Calculated properties

- Sn(OH)<sub>6</sub>²⁻ (aq), S = 0 state in an octahedral environment: B3LYP-D4/C-PCM with 12 explicit outer waters Sn–O(H) bond length (avg.) 2.094 angstrom, average number of hydrogen bonds donated to outer-sphere water molecules 5.7, mean H-bond count with outer waters (solute as acceptor) 10